First-principles data

formula, symmetry, theory, V/N [Å³/atom]
Lu2HfN3, P-3m1, r2SCAN+SOC, 12.5